Simulation summary

Pb2MnFeO6 in P4/mmm was studied in PET-OMat-S (machine-learned potential), where its lowest optical-branch frequency at the BZ center (negative for an imaginary mode) equals -74.61 cm⁻¹.